Computed values

* Li6TeO6 (space group R-3): r2SCAN meta-GGA mean atoms-in-molecules (AIM) basin volume for Li 3.1 Å³, mean atoms-in-molecules (AIM) basin volume for Te 8.3 Å³, mean atoms-in-molecules (AIM) basin volume for O 16.2 Å³
* orthorhombic SrPdGa4 (space group No. 63): r2SCAN meta-GGA mean atoms-in-molecules (AIM) basin volume for Sr 17.9 Å³, mean atoms-in-molecules (AIM) basin volume for Pd 20.9 Å³, mean atoms-in-molecules (AIM) basin volume for Ga 19.7 Å³
* orthorhombic ThFe5P3 (space group No. 62): r2SCAN meta-GGA mean atoms-in-molecules (AIM) basin volume for Th 19.5 Å³, mean atoms-in-molecules (AIM) basin volume for Fe 11.0 Å³, mean atoms-in-molecules (AIM) basin volume for P 16.5 Å³
* monoclinic Ba8RhAu2 (space group No. 12): r²SCAN+rVV10 mean atoms-in-molecules (AIM) basin volume for Ba 51.7 Å³, mean atoms-in-molecules (AIM) basin volume for Rh 44.9 Å³, mean atoms-in-molecules (AIM) basin volume for Au 45.6 Å³
* orthorhombic TiMoRe (space group No. 63): r2SCAN meta-GGA mean atoms-in-molecules (AIM) basin volume for Ti 9.3 Å³, mean atoms-in-molecules (AIM) basin volume for Mo 15.8 Å³, mean atoms-in-molecules (AIM) basin volume for Re 20.7 Å³
* NiZr2Te4 (space group Cm): r²SCAN+rVV10 mean atoms-in-molecules (AIM) basin volume for Ni 14.6 Å³, mean atoms-in-molecules (AIM) basin volume for Zr 15.1 Å³, mean atoms-in-molecules (AIM) basin volume for Te 34.3 Å³
* hexagonal W2Rh3Ir3 (space group No. 187): r2SCAN meta-GGA mean atoms-in-molecules (AIM) basin volume for W 12.5 Å³, mean atoms-in-molecules (AIM) basin volume for Rh 14.0 Å³, mean atoms-in-molecules (AIM) basin volume for Ir 15.7 Å³
* orthorhombic Ba6MgSi2 (space group No. 71): r2SCAN meta-GGA mean atoms-in-molecules (AIM) basin volume for Ba 40.8 Å³, mean atoms-in-molecules (AIM) basin volume for Mg 69.9 Å³, mean atoms-in-molecules (AIM) basin volume for Si 41.2 Å³
* orthorhombic KTl2Sn2Br7 (space group No. 44): r²SCAN+rVV10 mean atoms-in-molecules (AIM) basin volume for K 24.2 Å³, mean atoms-in-molecules (AIM) basin volume for Tl 32.8 Å³, mean atoms-in-molecules (AIM) basin volume for Sn 23.5 Å³, mean atoms-in-molecules (AIM) basin volume for Br 40.6 Å³
* Sm2AlGe3 (space group Pnma): r2SCAN meta-GGA mean atoms-in-molecules (AIM) basin volume for Sm 19.6 Å³, mean atoms-in-molecules (AIM) basin volume for Al 10.3 Å³, mean atoms-in-molecules (AIM) basin volume for Ge 27.6 Å³
* trigonal CsZnCrCl6 (space group No. 149): r²SCAN+U+rVV10 mean atoms-in-molecules (AIM) basin volume for Cs 38.4 Å³, mean atoms-in-molecules (AIM) basin volume for Zn 10.2 Å³, mean atoms-in-molecules (AIM) basin volume for Cr 9.1 Å³, mean atoms-in-molecules (AIM) basin volume for Cl 29.4 Å³
* Bi6HgO4(AsO4)4 (space group P-1): r2SCAN meta-GGA mean atoms-in-molecules (AIM) basin volume for Bi 18.7 Å³, mean atoms-in-molecules (AIM) basin volume for Hg 18.1 Å³, mean atoms-in-molecules (AIM) basin volume for As 7.7 Å³, mean atoms-in-molecules (AIM) basin volume for O 14.4 Å³
* C10H8N2O7P2Sn3 (space group P-1): r²SCAN+rVV10 mean atoms-in-molecules (AIM) basin volume for N 14.1 Å³, mean atoms-in-molecules (AIM) basin volume for H 6.8 Å³, mean atoms-in-molecules (AIM) basin volume for Sn 25.4 Å³, mean atoms-in-molecules (AIM) basin volume for C 10.9 Å³, mean atoms-in-molecules (AIM) basin volume for P 3.3 Å³, mean atoms-in-molecules (AIM) basin volume for O 16.2 Å³
* monoclinic GaNpSn2Br8 (space group No. 10): r²SCAN+U mean atoms-in-molecules (AIM) basin volume for Ga 24.4 Å³, mean atoms-in-molecules (AIM) basin volume for Np 22.4 Å³, mean atoms-in-molecules (AIM) basin volume for Sn 24.4 Å³, mean atoms-in-molecules (AIM) basin volume for Br 41.0 Å³
* monoclinic ZrTi2Se6 (space group No. 12): r²SCAN+rVV10 mean atoms-in-molecules (AIM) basin volume for Zr 13.0 Å³, mean atoms-in-molecules (AIM) basin volume for Ti 9.6 Å³, mean atoms-in-molecules (AIM) basin volume for Se 30.6 Å³
* orthorhombic Ti11Rh9Pt4 (space group No. 65): r2SCAN meta-GGA mean atoms-in-molecules (AIM) basin volume for Ti 9.5 Å³, mean atoms-in-molecules (AIM) basin volume for Rh 19.3 Å³, mean atoms-in-molecules (AIM) basin volume for Pt 20.1 Å³
* Sr6Ag2NS (space group P21/c): r²SCAN+rVV10 mean atoms-in-molecules (AIM) basin volume for Sr 23.4 Å³, mean atoms-in-molecules (AIM) basin volume for Ag 56.6 Å³, mean atoms-in-molecules (AIM) basin volume for N 22.7 Å³, mean atoms-in-molecules (AIM) basin volume for S 34.9 Å³
* SrIr2Ge2 (space group I4/mmm): r2SCAN meta-GGA mean atoms-in-molecules (AIM) basin volume for Sr 17.5 Å³, mean atoms-in-molecules (AIM) basin volume for Ir 21.6 Å³, mean atoms-in-molecules (AIM) basin volume for Ge 17.2 Å³
* CaAg3Al (space group P63/mmc): r2SCAN meta-GGA mean atoms-in-molecules (AIM) basin volume for Ca 14.7 Å³, mean atoms-in-molecules (AIM) basin volume for Ag 26.6 Å³, mean atoms-in-molecules (AIM) basin volume for Al 10.4 Å³
* tetragonal Y5Ga2Al (space group No. 140): r2SCAN meta-GGA mean atoms-in-molecules (AIM) basin volume for Y 20.1 Å³, mean atoms-in-molecules (AIM) basin volume for Ga 32.8 Å³, mean atoms-in-molecules (AIM) basin volume for Al 44.7 Å³
* tetragonal MnIr4CuGa2 (space group No. 123): r2SCAN meta-GGA mean atoms-in-molecules (AIM) basin volume for Mn 9.0 Å³, mean atoms-in-molecules (AIM) basin volume for Ir 17.5 Å³, mean atoms-in-molecules (AIM) basin volume for Cu 9.6 Å³, mean atoms-in-molecules (AIM) basin volume for Ga 9.8 Å³
* tetragonal Ti2MoP2 (space group No. 127): r2SCAN meta-GGA mean atoms-in-molecules (AIM) basin volume for Ti 9.6 Å³, mean atoms-in-molecules (AIM) basin volume for Mo 17.3 Å³, mean atoms-in-molecules (AIM) basin volume for P 17.1 Å³
* ZrNi2B2 (space group Cmc21): r2SCAN meta-GGA mean atoms-in-molecules (AIM) basin volume for Zr 11.9 Å³, mean atoms-in-molecules (AIM) basin volume for Ni 11.0 Å³, mean atoms-in-molecules (AIM) basin volume for B 9.1 Å³
* monoclinic C6H8FeN8O2S2 (space group No. 15): r²SCAN+rVV10 mean atoms-in-molecules (AIM) basin volume for Fe 9.4 Å³, mean atoms-in-molecules (AIM) basin volume for C 9.4 Å³, mean atoms-in-molecules (AIM) basin volume for O 18.1 Å³, mean atoms-in-molecules (AIM) basin volume for N 13.6 Å³, mean atoms-in-molecules (AIM) basin volume for H 3.7 Å³, mean atoms-in-molecules (AIM) basin volume for S 29.0 Å³